First-principles data

Q: What does DFT-HSE06 give for B-site Cr in c-boron nitride (charge -2, spin 5/2, about Td symmetry, nucleus: B with 4 N at 1.55 to 1.57 Å, 3.61 Å from the atom with the most spin, mean of 6 alike) (remark: in a test radical the isotropic part was over 25% off the all-electron value)?
A: The boron-11 hyperfine tensor eigenvalue closest to zero is -0.53 MHz, the middle ¹¹B hyperfine tensor eigenvalue (ordered by magnitude) is -0.66 MHz, the principal ¹¹B hyperfine coupling constant with the largest absolute value is 0.86 MHz and the core polarisation term of the ¹¹B isotropic HFCC is -0.03 MHz.